Co11Si5 (Pm-3m) / GGA-PBEsol / lowest optical-branch frequency at the BZ center (negative for an imaginary mode) 81.72 cm⁻¹
Au3Cu7 (C2/m) / PET-MAD-S 1.6 (machine-learned potential) / modulus of rigidity (Hill average) 46.80 GPa / VRH-averaged elastic modulus E 125.8 GPa / Poisson's ratio (Voigt–Reuss–Hill average) 0.344 / longitudinal wave velocity of the polycrystalline aggregate 3.920 km/s / polycrystalline shear wave velocity 1.913 km/s / Debye temperature from elastic wave velocities 269.1 K
SrCa2Te3 (P-3m1) / WC / atomic volume 32.9 A^3/atom
Ta2Mo4C3 (C2/m), C2/m order with 39% unlike pairs / r²SCAN / crystal density 11.14 g cm⁻³ / average nearest-neighbor distance 2.128 Å / unit-cell edge length a 10.88 Å / unit cell dimension b 3.071 Å / cell parameter along the c axis 7.134 Å / conventional unit cell angle β 102.0 degrees
Ta3Co (Cmmm), at 8 GPa / r²SCAN / atomic volume 15.5 A^3/atom
CaHfPb2O6 (F-43m) / BEEF-vdW / CBM effective mass 0.38 m₀
C10F22 (P-1) / HSE06+D3(BJ) / calculated minimum direct band gap 7.692 eV
Co3Ni3Pt2 (Pmmm) / HSE (remark: doubtful: it includes the strain energy of another functional's geometry) / formation energy -0.27 eV/atom